{"formula": "Ti2Rh3Ir3", "sg": "Pm", "xc": "r2SCAN meta-GGA", "imaginary part of the dielectric constant due to interband transitions at 3 eV": 36, "imaginary part of the dielectric constant due to interband transitions at 5 eV": 8.3}